Simulation summary

At the r2SCAN + SOC level, electrons in the conduction band of Nd$_2$HgO$_4$ (space group C2/m) shows an absolute Seebeck coefficient S(T = 600 K) at doping level N = 1e+18 cm⁻³ of -620 uV/K, an absolute Seebeck coefficient S(T = 600 K) at doping level N = 1e+19 cm⁻³ of -422 uV/K, an absolute Seebeck coefficient S(T = 600 K) at doping level N = 1e+20 cm⁻³ of -229 uV/K and an absolute Seebeck coefficient S(T = 600 K) at doping level N = 1e+21 cm⁻³ of -60 uV/K.
At the HSE06 + SOC level, holes in CdO (space group Fm-3m) shows an absolute Seebeck coefficient S(T = 600 K) at doping level N = 1e+18 cm⁻³ of 839 uV/K, an absolute Seebeck coefficient S(T = 600 K) at doping level N = 1e+19 cm⁻³ of 643 uV/K, an absolute Seebeck coefficient S(T = 600 K) at doping level N = 1e+20 cm⁻³ of 445 uV/K and an absolute Seebeck coefficient S(T = 600 K) at doping level N = 1e+21 cm⁻³ of 250 uV/K.
According to HSE06 + SOC, valence-band holes in NaSr$_2$IO$_6$ (space group P2$_1$/c) (remark: The holes are so heavy that they may hop rather than move in bands, which the calculation assumes) has an absolute Seebeck coefficient S(T = 600 K) at doping level N = 1e+18 cm⁻³ of 841 uV/K, an absolute Seebeck coefficient S(T = 600 K) at doping level N = 1e+19 cm⁻³ of 643 uV/K, an absolute Seebeck coefficient S(T = 600 K) at doping level N = 1e+20 cm⁻³ of 444 uV/K and an absolute Seebeck coefficient S(T = 600 K) at doping level N = 1e+21 cm⁻³ of 247 uV/K.
At the HSE06 + SOC level, valence-band holes in α-Zr$_2$N$_2$S shows an absolute Seebeck coefficient S(T = 600 K) at doping level N = 1e+18 cm⁻³ of 491 uV/K, an absolute Seebeck coefficient S(T = 600 K) at doping level N = 1e+19 cm⁻³ of 297 uV/K, an absolute Seebeck coefficient S(T = 600 K) at doping level N = 1e+20 cm⁻³ of 130 uV/K and an absolute Seebeck coefficient S(T = 600 K) at doping level N = 1e+21 cm⁻³ of 50 uV/K.